DFT results

crystal; symmetry; system; theory; remark; result
CdCuZn2O4; P2/m; -; LDA; -; density of states within about 0.2 eV of the Fermi level 0.448 states/eV per atom
PRh3Sr4; Pmm2, no. 25; -; PBEsol; -; "density of states within about 0.2 eV of the Fermi level 0.700 states/eV per atom; shear modulus (Hill average) 20.80 GPa; Young's modulus (Hill average) 54.47 GPa; Poisson's ratio (Hill average) 0.309; longitudinal speed of sound in a polycrystal 3.704 km/s; transverse speed of sound in a polycrystal 1.947 km/s"
PtSe; R-3m, no. 166; -; optB86b-vdW; -; "density of states within about 0.2 eV of the Fermi level 0.549 states/eV per atom; mean Fermi velocity 6.447 10⁵ m/s"
Hg2WMoN4; P-6m2; -; PBEsol; -; density of states within about 0.2 eV of the Fermi level 0.338 states/eV per atom
VNi2Si2; I4/mmm; -; HSE06; -; "density of states within about 0.2 eV of the Fermi level 0.253 states/eV per atom; spin polarisation near the Fermi level -34.53 %; largest spin moment on one atom 1.360 μB"
RuNiGeSi; P21; -; LDA; doubtful: the average over energy may be far from the value at the Fermi level itself, and can even change the other way; density of states within about 0.2 eV of the Fermi level 0.219 states/eV per atom
CuNi4Rh5; P4/mmm, no. 123; -; HSE06; doubtful: a missing or small moment may come from starting with too little spin, or none; density of states within about 0.2 eV of the Fermi level 0.886 states/eV per atom
dicobalt triselenide; P21/m, no. 11; ε_[001] = +1%, uniaxial; r2SCAN; -; density of states within about 0.2 eV of the Fermi level 0.348 states/eV per atom